Computed values

[DD-RSH-CAM] Ga3AlP4 in P-43m, ruthenium substituting for gallium, ordered alloy (remark: less sure for a partly filled d or f shell): (0/+) donor level above the valence band = 0.90 eV, (0/+) donor level below the conduction band = 1.47 eV, (-/0) acceptor level above the valence band = 1.50 eV, (-/0) acceptor level below the conduction band = 0.87 eV, (2-/-) double acceptor level above the valence band = 2.02 eV, (2-/-) double acceptor level below the conduction band = 0.35 eV
[hybrid DFT (HSE06)] disilicon dinitride oxide in Cmc21, complex of aluminum substituting for silicon and aluminum substituting for silicon, energetically preferred configuration in each charge state (remark: not checked against measurements): (-/0) acceptor level above the valence band = 0.71 eV, pressure coefficient of the (0/-1) charge transition level with respect to the valence band edge = 10 meV/GPa, pressure coefficient of the (0/-1) transition level relative to the conduction band, as depth below the CBM = 48 meV/GPa